{"formula": "MgCd2Cu2HgO6", "sg": "Cm, monoclinic", "xc": "GGA-PBEsol", "mean distance d_avg of the 4 nearest atoms from the Cu site [Å]": 1.963}